According to r2SCAN, Mg5PdY (Cmcm) has a density of 3.41 g/cm3, a cohesion energy of 2.71 eV atom⁻¹ and a N(EF) of 0.378 per eV per atom. According to r2SCAN+U, NiGeO3 (C2/m) has a density of 5.57 g/cm3 and an energy above the convex hull of competing phases of 36 meV atom⁻¹. According to r2SCAN, BP3O6N2 (C2) has a density of 2.74 g/cm3, an energy above the convex hull of competing phases of 14 meV atom⁻¹ and a cohesion energy of 5.45 eV atom⁻¹. According to r2SCAN, CaCu2O4Y (I4/mmm) has a density of 5.68 g/cm3, an energy above the convex hull of competing phases of 141 meV atom⁻¹, a cohesion energy of 5.34 eV atom⁻¹ and a N(EF) of 0.13 per eV per atom. At the r2SCAN+U level, HgMn2NiO6 (Cmcm) shows a density of 6.38 g/cm3 and an energy above the convex hull of competing phases of 56 meV atom⁻¹. According to r2SCAN, SrAl2O4 (strontium monoaluminate) (C2) has a density of 3.54 g/cm3, an energy above the convex hull of competing phases of 14 meV atom⁻¹ and a cohesion energy of 6.21 eV atom⁻¹. At the r2SCAN+rVV10 level, Bi2K3Na3 (P4/nmm) shows a density of 3.93 g/cm3, an energy above the convex hull of competing phases of 7 meV atom⁻¹ and a cohesion energy of 1.93 eV atom⁻¹. At the r2SCAN level, Cr3N2 (I4/mmm) shows a density of 6.14 g/cm3, an energy above the convex hull of competing phases of 83 meV atom⁻¹, a cohesion energy of 4.61 eV atom⁻¹ and a N(EF) of 0.10 per eV per atom. According to r2SCAN, Be3CdSe4 (P-43m) has a density of 4.75 g/cm3 and a cohesion energy of 3.63 eV atom⁻¹. At the r2SCAN level, Al2GeO6Sr (P21/c) shows a density of 4.46 g/cm3, an energy above the convex hull of competing phases of 31 meV atom⁻¹ and a cohesion energy of 5.88 eV atom⁻¹. At the r2SCAN level, GaN3W (Cc) shows a density of 5.90 g/cm3, an energy above the convex hull of competing phases of 228 meV atom⁻¹ and a cohesion energy of 5.34 eV atom⁻¹. At the r2SCAN+rVV10 level, Cs2HgSnTe4 (P4/nbm) shows a density of 5.87 g/cm3, an energy above the convex hull of competing phases of -19 meV atom⁻¹ and a cohesion energy of 2.70 eV atom⁻¹.